When Al at the Y position neighboring Hf at the Y position (Al(Y)–Hf(Y)) in C-type yttrium sesquioxide (charge +1, on the Y site with 6 O at 2.25 to 2.33 Å and the Y site with 6 O at 2.28 Å, atom: Al with 4 O at 1.81 to 1.91 Å, part of the defect) is calculated with PBEsol ΔSCF on r2SCAN geometries (remark: such values missed their lab check, which had only other elements), the Al 2p core-level shift with respect to Al_Y in the 0 charge state is 0.39 eV.

We ran DFT-HSE06 on Cd at the Ga position neighboring In at the Ga position (Cd(Ga)–In(Ga)) in wurtzite gallium mononitride (P63mc) (charge +1, spin 1, about C1 symmetry, nucleus: N with 3 Ga at 1.93 to 1.95 Å and 1 Cd at 2.20 Å, 3.54 Å from the atom with the most spin) and found that its ¹⁴N Fermi contact hyperfine constant is 7.16 MHz, its ¹⁴N anisotropic hyperfine constant b (A∥ = a + 2b) is 9.80 MHz, its CQ(¹⁴N) is 2.70 MHz, its asymmetry parameter η is 0.11, its Voronoi spin population of the atom is 0.417 electrons and its site-projected net spin of s character (PAW sphere) is 0.011 electrons.

We ran DFT-PBEsol on an ordered alloy with Mg on 1 of 16 Mo sites in Mo (Im-3m) (neutral Mo15Mg cell of symmetry Pm-3m, in tension along [100], other stresses relaxed) and found that its true tensile stress σ at ε = 1% is 3.36 GPa, its true tensile stress σ at ε = 2.5% is 8.04 GPa, its true tensile stress σ at ε = 5% is 14.8 GPa, its true tensile stress σ at ε = 7.5% is 20.2 GPa, its true tensile stress σ at ε = 10% is 24.1 GPa and its true tensile stress σ at ε = 12.5% is 25.7 GPa.

We ran r2SCAN+rVV10 on the reaction Al(OiPr)2* + F* + iPrOH(g) → Al(OiPr)3* + HF(g) at a top Al atom (originally bonded to 3 O and 3 F) on fluorinated α-Al2O3(0001), with 15.3 F per nm² (1.37 nm² cell) (remark: not checked against measurements; a state may be metastable) and found that its reaction energy for uptake of the ligand is 1.55 eV.

When a Zn atom (bonded to 4 O; to 5 O without the defect; 3.79 Å from the defect) at an O vacancy (charge +2; the missing O was bonded to 1 Ga and 2 Zn; nearest metals Zn at 1.9 Å, Ga at 2.4 Å, Zn at 2.4 Å, Ga at 2.7 Å and Zn at 2.8 Å) in Ga-Zn-O in the amorphous phase (Ga:Zn at. ratio 1:1) is calculated with DFT-r2SCAN (remark: not checked against measurements; a learned potential made the glass; without the cell's charged background, about 0.2 eV higher per unit of positive charge; with the core hole its sign may differ), the Zn 1s binding energy shift without final-state effects, relative to the Zn average in the defect-free film is 0.60 eV and the initial-state Zn 1s core-level binding energy shift relative to the same atom in the defect-free structure is 0.50 eV.

We ran PBEsol on HSE06 geometries on Ga at the Hf position neighboring Y at the Zr position (Ga(Hf)–Y(Zr)) in hafnium zirconate (HfZrO4) (Pc) (polar orthorhombic phase, Hf and Zr in alternate (001) planes, charge -1, spin 1/2, about C1 symmetry, nucleus: Ga with 6 O at 1.98 to 2.06 Å, part of the defect, 2.0 Å from the atom with the most spin) (remark: this charge is never the stable one) and found that its ⁶⁹Ga quadrupole coupling constant is 11.8 MHz and its Voronoi spin population of the atom is -0.007 electrons.

We ran HSE06-D3(BJ) on the band of the O-H stretch of hydrogen-bonded OH bonded to two Hf (4 modes per cell) on hydroxylated m-HfO2(001) (7.6 μ-OH per nm²) (supercell cross-section 1.1 nm²) (remark: such values missed their lab check in r2SCAN+rVV10) and found that its harmonic vibrational frequency (intensity-weighted average) is 3570 cm^-1.

When an H on metal at interstitial H (charge -1) in In-Zn-O in the amorphous phase (In:Zn at. ratio 1:5) is calculated with LAK on r2SCAN geometries (remark: such values missed their lab check, which had only other elements; a learned potential made the glass; some sites aren't minima in HSE06; some sites include a lasting rearrangement of the glass; most sites probably have a lower form), the mean abs(C_Q) of ²H over 6 sites coordinated by 3 Zn is 0.057 MHz.

When hydroxylated hexagonal La2O3(0001) (rearranged, surface OH) with 6.7 HCl/nm² adsorbed (1.20 nm^2 surface supercell) is calculated with r2SCAN+rVV10 (remark: a rebuilt layer, which a real surface needn't reach; from a provisional projection), the bond-averaged ICOHP after modification between a lifted surface O bound to 1 added H and the La neighbours to which it is still back-bonded is -3.04 eV.

When aqueous-phase rupture of the Si-H bond of Si(OSiH3)2(SiH3)-H (Si native oxide cluster) by HF2⁻ accompanied by NH4⁺ (with 3 extra water molecules treated explicitly, 1 mol L⁻¹ preassembled etchant, via an associative pathway) is calculated with ωB97M-V/SMD//B3LYP-D4 (remark: this method missed its lab check), the Eel(reactant complex) − Eel(separated reactants) is -27.1 kJ mol⁻¹, the relative electronic energy of TS1 (Si–F bond forming, separated reactants = 0) is -26.4 kJ mol⁻¹, the electronic energy ΔE of the addition intermediate referenced to the free reactants is -34.3 kJ mol⁻¹, the E_elec of the Si–H cleavage/H-transfer transition state TS2 relative to the sum of the isolated reactant energies is 3.6 kJ mol⁻¹ and the ΔE_elec of the product complex vs. separated reactants is -143.0 kJ mol⁻¹.

We ran RPBE//rev-vdW-DF2 on atomic H adsorbed on Ru/Si-terminated CsCl-type RuSi(110) precovered with 7.2 Cl per nm² (0.97 nm² cell) (remark: the same calculation in rev-vdW-DF2 missed its lab check on clean surfaces) and found that its formation energy relative to H2(g) is 0.14 eV and its shift in adsorption energy vs. the clean surface (positive if weaker) is 0.24 eV.

When an O atom (bonded to 4 In at 2.09 to 2.46 Å) in In-Ga-O in the amorphous phase (In:Ga at. ratio 2:1) (quenched sample no. 6, free of defects) is calculated with r2SCAN with semicore states (remark: such values missed their lab check; a learned potential made the glass), the ¹⁷O quadrupolar coupling constant C_Q is -2.80 MHz.

We ran r2SCAN with HSE06 band edges on Re on Dy's site in Dy2O3 (Ia-3) (on the 8a site with 6 O neighbours at a mean 2.28 Å, with the pure elements as reservoirs) (remark: the guest's 4f shell is frozen; not checked against measurements) and found that its formation energy ΔEf with the Fermi level at the center of the bandgap is 6.49 eV and its energetically most favorable charge state, Fermi level halfway between VBM and CBM is 1 e.

When Li migration by the interstitial mechanism in Nb (Im-3m) is calculated with optB86b-vdW on r2SCAN geometries (remark: not checked against measurements; too small to resolve in some methods; activation energies built on it missed their lab check), the activation energy for migration in three dimensions is 0.01 eV.

We ran DFT-HSE06 on Os at the Ge position (Os(Ge)) in rutile germanium(IV) oxide (P42/mnm) (charge 0, spin 1, about D2h symmetry, nucleus: O with 2 Ge at 1.88 Å and 1 Os at 1.95 Å, 1.95 Å from the atom with the most spin, mean of 2 alike) and found that its isotropic hyperfine interaction with the oxygen-17 nucleus is 1.15 MHz, its anisotropic part b of the ¹⁷O hyperfine interaction (A∥ = a_iso + 2b) is -4.89 MHz, its CQ(¹⁷O) is 7.28 MHz, its asymmetry parameter η is 0.02, its Voronoi spin population of the atom is 0.094 electrons and its spin-up minus spin-down p occupation in the atom's PAW sphere is 0.047 electrons.

When wurtzite Zn0.67Mg0.33O with uncompensated vacancies on 4.17% of the O sites (stress-free, one quasi-random Zn32Mg16O46 cell, uniform polarization reversal through the layered hexagonal structure) is calculated with DFT (LDA) (remark: the same calculation in r2SCAN+rVV10 missed its lab check; real films switch at far lower fields), the intrinsic Ec from the steepest slope of the path (forward) is 11.6 MV/cm and the homogeneous-switching coercive field from the path's steepest slope, backward is 12.1 MV/cm.

We ran r2SCAN+rVV10 on a cluster of 3 silver atoms on adsorbate-free CoSi2(111) whose surface is a Si-Co-Si trilayer (energetically preferred flat adsorption geometry) and found that its minimum Ag-Ag interatomic distance in the cluster is 2.84 Å, its shortest bond length to surface Co is 2.50 Å, its total Bader charge of the cluster is 0.09 e, its Hirshfeld-partitioned net spin moment on the supported cluster is 0.0 μB and its adhesion energy relative to the free cluster frozen in its supported geometry (positive = bound) is 6.90 eV.

When the reaction 1/2 H2(g) → H(surface) on H/ZrN(100) with 14.3 H atoms nm⁻² adsorbed on the originally clean surface (0.84 nm^2 surface supercell) is calculated with RPBE//r2SCAN+rVV10 (remark: not checked against measurements; a rebuilt layer, which a real surface needn't reach), the average reaction energy from zero to this coverage is 0.06 eV and the average ΔE of reaction over the coverage range from 9.5 per nm² to the present coverage is -0.05 eV.

We ran HSE06 on r2SCAN geometries on a Ga atom (bonded to 5 O; 3.41 Å from the defect) at an O vacancy with two H 3.5 and 4.1 Å away (charge 0; as two H on metals; the missing O was bonded to 1 In and 2 Ga; the metals nearest to the vacant site are Ga at 2.0 Å, In at 2.0 Å, Ga at 2.3 Å, In at 3.0 Å and In at 3.5 Å) in In-Ga-O in the amorphous phase (In:Ga at. ratio 1:2) (remark: such values missed their lab check; a learned potential made the glass) and found that its ⁷¹Ga quadrupolar coupling constant C_Q is -15.5 MHz.

We ran RPBE//rev-vdW-DF2 on the reaction IrCl(CO)3* → Ir(CO)3* + Cl* on Si-terminated IrSi(011) (axes b < a < c) precovered with 3.8 N(CH3)2 per nm² (cell cross-section 1.57 nm^2) (remark: any barrier to entering the layer is left out) and found that its ETS relative to the gas-phase reactant is 0.53 eV.

We ran harmonic transition-state theory on r2SCAN+rVV10//rev-vdW-DF2 on the reaction Rh(acac)(cod)* → Rh(acac)* + cod* on Rh(211) precovered with 4.5 Si per nm² (1.78 nm² cell, acac: acetylacetonate, cod: 1,5-cyclooctadiene) (remark: the same calculation in rev-vdW-DF2 missed its lab check on clean surfaces' barriers; DFT didn't follow the whole path; the slab's lower magnetic state isn't used; may be too fast, as any rise to the separated fragments isn't counted) and found that its log₁₀ of the forward rate constant kf (s⁻¹) at 200 °C is 1.6, its log₁₀ of the forward rate constant kf (s⁻¹) at 300 °C is 3.8, its log₁₀ of the forward rate constant kf (s⁻¹) at 400 °C is 5.4 and its log10 of the fraction of gas-phase collisions with the surface that lead to reaction at 300 °C is 0.0.

When the gas-phase dissociative ionization e⁻ + LaH(iPr)2 → LaH(iPr) + iPr⁺ + 2 e⁻ is calculated with PBE0-D3(BJ)//ωB97X-D3(BJ) (remark: not checked against measurements), the thermodynamic threshold energy at 0 K is 9.78 eV.

When an In atom (bonded to 6 O; 3.94 Å from the defect) at interstitial H (charge -1; as a hydroxyl; nearest metals In at 2.5 Å, In at 2.5 Å, In at 2.6 Å, In at 2.8 Å and Ga at 3.0 Å) in amorphous In-Ga oxide (In:Ga = 1:1) is calculated with DFT-r2SCAN (remark: not checked against measurements; a learned potential made the glass; metals trap two of the electrons, and in HSE06 such forms are almost never as stable as charge +1; includes a lasting rearrangement of the glass; without the cell's charged background, about 0.2 eV higher per unit of positive charge; with the core hole its sign may differ), the In 1s binding energy shift without final-state effects, relative to the In average in the defect-free film is -0.27 eV and the initial-state In 1s core-level binding energy shift relative to the same atom in the defect-free structure is -0.05 eV.

We ran RPBE on r2SCAN+rVV10 geometries on a shorted metal-ferroelectric-metal structure of Pca2_1 Hf0.5Zr0.5O2(001) with W(110) as top and bottom electrodes (8 cation planes thick, ordered alloy, bcc W strained to fit the film, abrupt single-domain model, polarization counted from cubic fluorite, with Mo in place of all the outermost cations and 1 O added for each outermost cation at its top interface, at the top electrode) (remark: the same calculation in r2SCAN+rVV10 missed its lab check; sensitive to spin; includes any change in the interface's bonding) and found that its n-type Schottky barrier for P away from the electrode relative to P toward it is 0.00 eV.

When the product complex of the gas-phase silylation Mo(CH2CHCH2)Cp(CO)2 + SiHCl3 → Mo(SiCl3)Cp(CO)2 + CH3CHCH2 (singlet) is calculated with ωB97X-D3(BJ), the r_Mo–C (bond cleaved in the reaction) is 2.32 Å, the MBO(Mo–C) for the bond broken during the reaction is 1.26, the r_H–Si (bond cleaved in the reaction) is 5.56 Å, the MBO(H–Si) for the bond broken during the reaction is 0.00, the Mo–Si distance (bond formed in the reaction) is 2.48 Å and the Mayer bond order of the new Mo–Si bond made by the reaction is 0.84.

We ran G0W0@ωB97X-D3(BJ)//ωB97X-D3(BJ) on gaseous V(vinyl)4 (name: tetravinylvanadium) (remark: not checked against measurements) and found that its binding energy of the occupied level numbered 13 from the HOMO, degenerate sets counted once is 18.4 eV, its binding energy of the occupied level numbered 14 from the HOMO, degenerate sets counted once is 18.6 eV and its binding energy of the occupied level numbered 15 from the HOMO, degenerate sets counted once is 23.7 eV.

We ran DFT-r2SCAN on 3C-SiC:B (F-43m, 1.56% of Si sites, [B] = 7.6×10²⁰ cm⁻³) (neutral dopants in a periodic supercell, undoped r2SCAN lattice parameters, without SOC) (remark: not checked against measurements) and found that its v_doped/v_undoped (band velocity at the Fermi surface, supercell folding corrected) is 0.97, its Bloch spectral weight of the unfolded band at the Fermi level EF is 92 %, its relative B weight in the band's Fermi-surface states is 1.4 % and its projected weight of the undoped band on the atom to be replaced, at the Fermi surface is 0.4 %.

We ran binary-encounter-Bethe (BEB) theory on G0W0 levels//ωB97X-D3(BJ) on gaseous SnFCl3 (name: trichlorofluorotin) (remark: not checked against measurements) and found that its electron-impact ionization rate constant (Maxwellian EEDF, Te = 2 eV) is 1.4e-16 m³/s, its electron-impact ionization rate constant (Maxwellian EEDF, Te = 3 eV) is 1.7e-15 m³/s, its electron-impact ionization rate constant (Maxwellian EEDF, Te = 5 eV) is 1.4e-14 m³/s and its electron-impact ionization rate constant (Maxwellian EEDF, Te = 10 eV) is 8.5e-14 m³/s.

When the band of the symmetric Si-Cl stretch of Cl bonded to Si (mixed with the skeletal bend at Si bonded to two Cl, O and Si; Si-Si stretch of Si bonded to three Cl and Si; the 3rd highest in wavenumber of 3 such; one mode per cell) at the reacting site after the step O-H* + Si2Cl6 → O-Si(SiCl3)Cl2* + HCl (SiCl3 = trichlorosilyl) on amorphous InGaZnO4 with 6.9 OH/nm² (supercell cross-section 1.2 nm²) is calculated with DFT-PBEsol (remark: one small patch, and a learned potential made the glass; the product may have lower forms), the d_avg of the bonds involved in the stretching mode is 2.060 Å.

When the band of the antisymmetric Ge-O stretch of OH bonded to Ge (mixed with the Ge-O stretch of O bonded to Ge and Hf; torsion of OH bonded to Ge; one mode per cell) at the reacting site after the step Ge-O-H* + Hf(NMe2)4 → Ge-O-Hf(NMe2)3* + HNMe2 (earlier: GeCl4 binds at O-H and loses Cl as HCl, then H2O replaces the grafted group's Cl with OH, releasing HCl (three times)) on hydroxylated (101) face of α-cristobalite SiO2 with 4.9 OH nm⁻² present as single silanols (supercell cross-section 1.6 nm²) is calculated with r2SCAN+rVV10 (remark: such values missed their lab check in r2SCAN+rVV10; the product may have lower forms), the vibrational frequency in the harmonic approximation is 768 cm^-1.

We ran RPBE on rhodium monosilicide (RhSi) (P213) (B20 structure, uniaxial tension along [110]) and found that its true tensile stress σ at ε = 1% is 2.16 GPa, its true tensile stress σ at ε = 2.5% is 5.15 GPa, its true tensile stress σ at ε = 5% is 9.37 GPa, its true tensile stress σ at ε = 6.2% is 11.1 GPa, its true tensile stress σ at ε = 7.5% is 12.6 GPa and its true tensile stress σ at ε = 8.1% is 13.3 GPa.

When the step along [011] on the (100) surface of platinum (Pt) (Fm-3m) (obtained from the unreconstructed stepped (7 -1 1) surface with single-layer steps and 9.7 Å terraces) is calculated with DFT-PBEsol (remark: such dipoles came out smaller than the few measured ones), the step dipole per period along the edge (positive values lower the work function) is 0.051 D.